Calculated properties

Q: What does DFT (r2SCAN) give for NbAl6 [C2/m]?
A: The bulk modulus is 105 GPa.

Q: What does hybrid DFT (HSE06) give for Ga2AsBi [I-42d] (at 4.5 GPa)?
A: The calculated smallest direct gap is 0.394 eV.